Computed values

r2SCAN+rVV10 predicts that trigonal CsKPbF₆ [No. 149] has a calculated band-gap energy of 4.56 eV.